Computed values

crystal; space group; method; magnetic moment [μB per atom]
monoclinic Na₄Pd₂TeSe₂S; Cm; vdW-DF3-opt2; 0.00
rhombohedral KNbO₃; -; r2SCAN; 0.00